Within r²SCAN, Si2C5 [No. 33] is found to have a V/N of 12.3 Å^3/atom.